antifluorite Rb<sub>2</sub>S (#225), +2.25% [001] uniaxial strain | PW91 (remark: doubtful) | hole conductivity effective mass (directional harmonic mean): 2.748 m₀
InB2N2P (P3m1) | PBEsol | hole conductivity effective mass (directional harmonic mean): 0.313 m₀